orthorhombic NaY2Zn8In [Pmm2, No. 25] by vdW-DF-C09 => ΔHf -0.22 eV/atom
alpha-ruthenium tetraphosphide [P21/c, No. 14] by PET-MAD-S 1.6 (machine-learned potential) => ΔHf -0.51 eV/atom
rhombohedral Ru3Co2Ga5 [R-3m, No. 166] by DFT-PBEsol (remark: doubtful: it includes the strain energy of another functional's geometry) => ΔHf -0.30 eV/atom
trigonal MgCdHgSe3 [P3m1, No. 156] by r2SCAN+SOC => ΔHf -0.83 eV/atom